monoclinic HfO2 in P21/c, S on O's site, charge +3, spin 1/2, on the O site with 3 Hf at a mean 2.08 Å, about C1 symmetry, nucleus: Hf with 6 O at 2.01 to 2.29 Å and 1 S at 2.49 Å, 2.49 Å from the atom with the most spin | PBEsol on HSE06 geometries (remark: this charge is never the stable one) | spin density integrated over the atom's Voronoi cell: 0.002 electrons
diamond cubic Si in Fd-3m, indium-vacancy pair (InSi–VSi), charge -2, spin 1/2, about C2h symmetry, nucleus: Si with 4 Si at 2.36 to 2.38 Å, 3.94 Å from the atom with the most spin, mean of 4 alike | DFT-HSE06 | spin density integrated over the atom's Voronoi cell: 0.011 electrons | net s-electron spin within the atom's projector augmented-wave sphere: 0.001 electrons | integrated p spin density inside the atomic PAW sphere: 0.004 electrons
4H-SiC, oxygen-vacancy pair (OC–VSi), 4H polytype, charge +1, spin 3/2, on the hexagonal site of C and the quasi-cubic site of Si, about Cs symmetry, nucleus: C with 4 Si at 1.88 to 1.90 Å, 2.9 Å from the atom with the most spin, mean of 3 alike | r2SCAN on HSE06 geometries (remark: a state with opposed spins is lower; not HSE06's ground state) | spin density integrated over the atom's Voronoi cell: 0.049 electrons
ZrHfO₄ in Pc, lanthanum dopant on a hafnium site (LaHf), polar orthorhombic phase, Hf and Zr in alternate (001) planes, charge +2, spin 3/2, about C1 symmetry, nucleus: Hf with 7 O at 2.01 to 2.20 Å, 2.19 Å from the atom with the most spin | PBEsol on HSE06 geometries (remark: a lower, rearranged state exists; the defect's images may have set the spin's place) | spin density integrated over the atom's Voronoi cell: -0.015 electrons
beta-Si₃N₄, tin dopant on a silicon site (SnSi), charge -1, spin 1/2, about Cs symmetry, nucleus: Sn with 4 N at 2.03 to 2.11 Å, part of the defect and with the most spin | r2SCAN on HSE06 geometries (remark: this charge is never the stable one) | spin density integrated over the atom's Voronoi cell: 0.401 electrons
zinc-blende SiGe in F-43m, copper interstitial defect (Cuᵢ), an ordered alloy, charge 0, spin 1/2, about Td symmetry, nucleus: Si with 4 Ge at 2.40 Å, 4.61 Å from the atom with the most spin, mean of 12 alike | r2SCAN on HSE06 geometries (remark: probably depends on the cell's size) | spin density integrated over the atom's Voronoi cell: 0.013 electrons
low quartz (SiO₂), iron interstitial defect (Feᵢ), charge +1, spin 3/2, about C2 symmetry, nucleus: Fe with 4 O at 2.11 Å, part of the defect and with the most spin | PBEsol on HSE06 geometries | spin density integrated over the atom's Voronoi cell: 2.874 electrons
monoclinic ZrO₂ in P2₁/c, fluorine-vacancy pair (FO–VO), charge 0, spin 1/2, on the O site with 4 Zr at a mean 2.21 Å and the O site with 3 Zr at a mean 2.09 Å, about C1 symmetry, nucleus: Zr with 6 O at 2.04 to 2.31 Å, 3.33 Å from the atom with the most spin | r2SCAN on HSE06 geometries | spin density integrated over the atom's Voronoi cell: 0.054 electrons
Si₂N₂O in Cmc2₁, oxygen-hydrogen pair (O_N–Hᵢ), charge -1, spin 1/2, about C1 symmetry, nucleus: Si with 1 H at 1.47 Å, 1 O at 1.66 Å, 2 N at 1.80 to 1.81 Å and 1 Si at 2.48 Å, 2.48 Å from the atom with the most spin | r2SCAN on HSE06 geometries (remark: this charge is never the stable one) | spin density integrated over the atom's Voronoi cell: 0.162 electrons
wurtzite GaN, vacancy-fluorine pair (V_Ga–Fᵢ), charge -1, spin 1/2, about C1 symmetry, nucleus: Ga with 4 N at 1.93 to 1.95 Å, 1.93 Å from the atom with the most spin | PBEsol on HSE06 geometries | spin density integrated over the atom's Voronoi cell: 0.000 electrons
zinc-blende InP in F-43m, indium vacancy (VIn), charge 0, spin 1/2, about Cs symmetry, nucleus: P with 4 In at 2.55 to 2.59 Å, 2.59 Å from the atom with the most spin | PBEsol on HSE06 geometries (remark: a lower, rearranged state exists; the state is in doubt) | spin density integrated over the atom's Voronoi cell: 0.058 electrons
rutile SnO₂ in P4₂/mnm, oxygen self-interstitial (Oᵢ), charge +1, spin 1/2, about C1 symmetry, nucleus: Sn with 7 O at 1.94 to 2.34 Å, 2.28 Å from the atom with the most spin | DFT-HSE06 | spin density integrated over the atom's Voronoi cell: -0.002 electrons | integrated p spin density inside the atomic PAW sphere: -0.001 electrons | Nd↑ − Nd↓ in the atom's PAW sphere: -0.002 electrons | Nf↑ − Nf↓ in the atom's PAW sphere: -0.001 electrons
ZnGaInO₄ in P2/m, nitrogen-silicon pair (NO–SiGa), Ga and Zn ordered in rows, charge +1, spin 1/2, on the O site with 2 Ga and 2 Zn at a mean 2.03 Å, about C1 symmetry, nucleus: In with 6 O at 2.13 to 2.28 Å, 3.26 Å from the atom with the most spin | r2SCAN on HSE06 geometries | spin density integrated over the atom's Voronoi cell: -0.002 electrons